Computed values

zinc blende GaN (uniaxially strained by +3% along [111], zero transverse strain) was studied in GFN1-xTB (tight binding), where its energy relative to the unstrained cell equals 6.575 meV/atom and its uniaxial stress, positive in tension equals 5.263 GPa.
Within PET-OMAD-S (machine-learned potential), Cs2NaIrCl6 (Fm-3m) (uniaxially strained by +1.6% along [110], zero transverse strain) is found to have an energy relative to the unstrained cell of 0.822 meV/atom and a uniaxial stress, positive in tension of 0.598 GPa.